Simulation summary

Task: estimate the DFT (LDA) result for a neutral Ag interstitial in Au4Ag (I4/mmm) (25-atom cell, Ag-rich) (remark: doubtful: it includes the strain energy of another functional's geometry).
Answer: E_f 2.95 eV

Task: estimate the DFT-r2SCAN result for a neutral C interstitial in Ti2NbCN2 (I4/mmm) (30-atom cell, from the pure elements).
Answer: E_f 4.90 eV